DFT results

Calculations on the F-vacancy pair (F_O–V_O) in o-HfO2 (Pca2_1) (charge 0, spin 1/2, on the O site with 3 Hf at a mean 2.10 Å and the O site with 4 Hf at a mean 2.18 Å, about C1 symmetry, nucleus: Hf with 7 O at 2.04 to 2.27 Å, 3.49 Å from the atom with the most spin) with DD-PBE0 on HSE06 geometries (remark: hardly checked against measurements for such a metal; the electron may be partly the host's own; the orbital term is left out, and may be large; the isotropic part lacks core polarization) yield an isotropic hyperfine coupling constant of ¹⁷⁷Hf of 9.57 MHz and a ¹⁷⁷Hf dipolar HFC A_dip (A∥ = A_iso + 2A_dip) of 0.41 MHz.